Computed values

At the PBE level, antiperovskite Rb3OBr shows a lattice parameter along the a axis of 5.578 angstrom, a ρ of 3.370 g/cm^3, a mean nearest-neighbour distance of 3.020 angstrom and a mean separation ⟨d⟩ between rubidium and its 2 closest neighbors of 2.789 angstrom.
According to PBE, the (010) surface of alpha-gallium (film thickness 15.5 Å) has an electron work function of 4.50 eV. As measured, Ga (Cmce) has a work function of 4.25 eV.